Calculated properties

With r2SCAN+rVV10, we obtain for the band of the bend of CH bonded to two C and O (2 modes per cell) at the reacting site after the step O-HfCl3* + iPrOH → O-HfCl2(OiPr)* + HCl (earlier: HfCl4 binds at O-H and loses Cl as HCl) on hydroxylated α-cristobalite SiO2(101) (single silanols, 4.9 OH/nm²) (1.6 nm² surface cell) (remark: the product may have lower forms) a band composition (share of the assigned motion) of 69 %.